First-principles data

Q: What does r2SCAN+rVV10 give for a freestanding (101̄0)-oriented film of wurtzite ZnO (P63mc, 6 cation layers thick) (3 adsorbed H₂O per face in a 2×1 cell (34 Å²)) (remark: not checked against measurements)?
A: The total energy referenced to the bulk P63mc wurtzite crystal and isolated H₂O molecules (T = 0 K) is -87.0 meV per cation.

Q: What does one-shot HSE06 on r2SCAN+rVV10 orbitals and geometries give for a freestanding (101̄0)-oriented film of wurtzite GaN (P63mc, 6 cation layers thick) (2 adsorbed H₂O per face in a 2×1 cell (33 Å²)) (remark: not checked against measurements)?
A: The total energy referenced to the bulk P63mc wurtzite crystal and isolated H₂O molecules (T = 0 K) is -82.0 meV per cation.

Q: What does LDA on r2SCAN+rVV10 geometries give for a freestanding (101̄0)-oriented film of wurtzite AlN (P63mc, 6 cation layers thick) (4 adsorbed H₂O per face in a 2×1 cell (31 Å²)) (remark: not checked against measurements)?
A: The total energy referenced to the bulk P63mc wurtzite crystal and isolated H₂O molecules (T = 0 K) is -452.2 meV per cation.